First-principles data

DFT (PBEsol) gives LaMoN₂ (P4/mmm) a C13 of 90.86 GPa, a C33 of 211.6 GPa, a C44 of 90.84 GPa, a Drude plasma energy ħω_p averaged over directions of 5.309 eV, a bare in-plane plasma frequency ω_p,ab of 5.984 eV and a free-carrier plasma energy in the c direction of 3.598 eV.
DFT (PBEsol) predicts that Sr2PtSe (R-3m) has a C13 of 36.65 GPa, a C33 of 71.36 GPa, a C44 of 35.87 GPa, a ν (Hill average) of 0.278, an aggregate compressional wave velocity V_P of 3.510 km s⁻¹ and a transverse acoustic velocity v_T in polycrystalline form of 1.947 km s⁻¹.
DFT (r2SCAN) predicts that TaNb5Fe2 (I4/mmm) has a C13 of 131.8 GPa, a C33 of 250.7 GPa, a C44 of 58.91 GPa, a maximum atom-resolved spin moment of 2.073 μB, a ν (Hill average) of 0.353 and an aggregate compressional wave velocity V_P of 5.087 km s⁻¹.
DFT (PBEsol) predicts that FeRu₃Al₄ (P4/mmm) has a C13 of 153.7 GPa, a C33 of 321.9 GPa, a C44 of 135.4 GPa, a maximum atom-resolved spin moment of 0.936 μB, a ν (Hill average) of 0.266 and an aggregate compressional wave velocity V_P of 6.792 km s⁻¹.
DFT (PBEsol) predicts that Na₂Li₂BaP₂ (R-3m) has a C13 of 17.32 GPa, a C33 of 61.28 GPa, a C44 of 24.88 GPa, a ν (Hill average) of 0.199, an aggregate compressional wave velocity V_P of 5.080 km s⁻¹ and a transverse acoustic velocity v_T in polycrystalline form of 3.114 km s⁻¹.
hybrid DFT (HSE06) predicts that Mg2CdZnO4 (I-42m) has a C13 of 111.4 GPa, a C33 of 142.1 GPa, a C44 of 67.34 GPa, a ν (Hill average) of 0.352, an aggregate compressional wave velocity V_P of 6.165 km s⁻¹ and a transverse acoustic velocity v_T in polycrystalline form of 2.943 km s⁻¹.
DFT (PBEsol) gives SrSnS₂ (R-3m) a C13 of 44.82 GPa, a C33 of 88.39 GPa, a C44 of 45.64 GPa, a ν (Hill average) of 0.271, an aggregate compressional wave velocity V_P of 4.733 km s⁻¹ and a transverse acoustic velocity v_T in polycrystalline form of 2.654 km s⁻¹.
WC gives BaSrSeTe (R3m) a C13 of 29.17 GPa, a C33 of 59.56 GPa, a C44 of 32.36 GPa, a ν (Hill average) of 0.257, an aggregate compressional wave velocity V_P of 3.721 km s⁻¹ and a transverse acoustic velocity v_T in polycrystalline form of 2.127 km s⁻¹.
rVV10 gives Hf₂Sn₂PtS₁₀ (P-3m1) a C13 of 14.94 GPa, a C33 of 37.65 GPa, a C44 of 10.87 GPa and a ν (Hill average) of 0.246.
HSE12s predicts that CuCd2GaSe4 (I-4) has a C13 of 47.34 GPa, a C33 of 72.61 GPa, a C44 of 31.23 GPa, a ν (Hill average) of 0.325, an aggregate compressional wave velocity V_P of 3.969 km s⁻¹ and a transverse acoustic velocity v_T in polycrystalline form of 2.021 km s⁻¹.
DFT (PBEsol) predicts that Lu₂SbTe (R3m) has a C13 of 51.31 GPa, a C33 of 118.1 GPa, a C44 of 53.77 GPa, a Drude plasma energy ħω_p averaged over directions of 3.092 eV, a bare in-plane plasma frequency ω_p,ab of 3.507 eV and a free-carrier plasma energy in the c direction of 2.019 eV.
DFT (PBEsol) gives FrLuS₂ (P6₃/mmc) a C13 of 26.35 GPa, a C33 of 100.9 GPa, a C44 of 26.59 GPa, a ν (Hill average) of 0.248, an aggregate compressional wave velocity V_P of 3.504 km s⁻¹ and a transverse acoustic velocity v_T in polycrystalline form of 2.028 km s⁻¹.
DFT (PBEsol) gives BaV2PdO8 (P-3) a C13 of 31.66 GPa, a C33 of 82.54 GPa, a C44 of 42.33 GPa, a ν (Hill average) of 0.191, an aggregate compressional wave velocity V_P of 4.167 km s⁻¹ and a transverse acoustic velocity v_T in polycrystalline form of 2.576 km s⁻¹.
DFT (PBEsol) predicts that ordered Cs₀.₅K₀.₅ZnP (P-3m1) has a C13 of 10.73 GPa, a C33 of 58.07 GPa, a C44 of 17.59 GPa, a ν (Hill average) of 0.219, an aggregate compressional wave velocity V_P of 4.417 km s⁻¹ and a transverse acoustic velocity v_T in polycrystalline form of 2.650 km s⁻¹.
DFT (PBEsol) predicts that Al₃AsSb₂ (P3m1) has a C13 of 31.93 GPa, a C33 of 113.7 GPa, a C44 of 27.48 GPa, a ν (Hill average) of 0.273, a H_V (empirical estimate) of 4.695 GPa and an aggregate compressional wave velocity V_P of 4.943 km s⁻¹.
rev-vdW-DF2 gives ZnSiN2 (R3m) a C13 of 87.28 GPa, a C33 of 353.6 GPa, a C44 of 75.57 GPa, a ν (Hill average) of 0.277, an aggregate compressional wave velocity V_P of 7.910 km s⁻¹ and a transverse acoustic velocity v_T in polycrystalline form of 4.392 km s⁻¹.
hybrid DFT (HSE06) gives HfAgZnIn (P4mm) a C13 of 75.96 GPa, a C33 of 122.5 GPa, a C44 of 57.39 GPa, a ν (Hill average) of 0.301, an aggregate compressional wave velocity V_P of 3.861 km s⁻¹ and a transverse acoustic velocity v_T in polycrystalline form of 2.059 km s⁻¹.
DFT (PBEsol) gives ordered Mg₀.₅Hg₀.₅Te (I-42d) a C13 of 33.75 GPa, a C33 of 49.79 GPa, a C44 of 17.88 GPa, a ν (Hill average) of 0.353, an aggregate compressional wave velocity V_P of 3.067 km s⁻¹ and a transverse acoustic velocity v_T in polycrystalline form of 1.460 km s⁻¹.
DFT (PBEsol) gives PtZn3 (P-6m2) a C13 of 100.0 GPa, a C33 of 210.8 GPa, a C44 of 45.41 GPa, a Drude plasma energy ħω_p averaged over directions of 7.002 eV, a bare in-plane plasma frequency ω_p,ab of 6.443 eV and a free-carrier plasma energy in the c direction of 8.004 eV.
DFT (PBEsol) gives HfTiNS (R3m) a C13 of 136.9 GPa, a C33 of 362.2 GPa, a C44 of 141.8 GPa, a Drude plasma energy ħω_p averaged over directions of 5.115 eV, a bare in-plane plasma frequency ω_p,ab of 4.975 eV and a free-carrier plasma energy in the c direction of 5.383 eV.
DFT (PBEsol) predicts that CoNi5 (P-6m2) has a C13 of 138.0 GPa, a C33 of 421.3 GPa, a C44 of 73.28 GPa, a maximum atom-resolved spin moment of 1.732 μB, a ν (Hill average) of 0.316 and an aggregate compressional wave velocity V_P of 6.193 km s⁻¹.
DFT (PBEsol) predicts that ordered Hf₀.₅Ti₀.₅Au (P4mm) has a C13 of 128.3 GPa, a C33 of 229.8 GPa, a C44 of 95.51 GPa, a ν (Hill average) of 0.307, an aggregate compressional wave velocity V_P of 4.161 km s⁻¹ and a transverse acoustic velocity v_T in polycrystalline form of 2.197 km s⁻¹.
DFT (PBEsol) predicts that LaPt₂Ga (R-3m) has a C13 of 83.20 GPa, a C33 of 133.8 GPa, a C44 of 29.03 GPa, a Drude plasma energy ħω_p averaged over directions of 5.314 eV, a bare in-plane plasma frequency ω_p,ab of 5.811 eV and a free-carrier plasma energy in the c direction of 4.142 eV.
DFT (PBEsol) gives BaSnTeO₆ (P-6c2) a C13 of 47.84 GPa, a C33 of 102.9 GPa, a C44 of 28.29 GPa, a ν (Hill average) of 0.319, an aggregate compressional wave velocity V_P of 4.990 km s⁻¹ and a transverse acoustic velocity v_T in polycrystalline form of 2.572 km s⁻¹.